Calculated properties

With ωB97X-D3(BJ), we obtain for gaseous BeMe2 (name: dimethylberyllium) a Be–C distance (center to ligand) of 1.688 angstrom and a C–Be–C valence angle of 180 °.
Calculations on gaseous BeMe (name: methylberyllium) with ωB97X-D3(BJ) yield a d(Be–C) of 1.692 angstrom.